Calculated properties

| compound | symmetry | theory | E_form [eV atom⁻¹] |
|---|---|---|---|
| CoPtRu2Al4 | P4mm, no. 99 | PBEsol | -0.74 |
| La4Ag5Au | Amm2 | r2SCAN | -0.37 |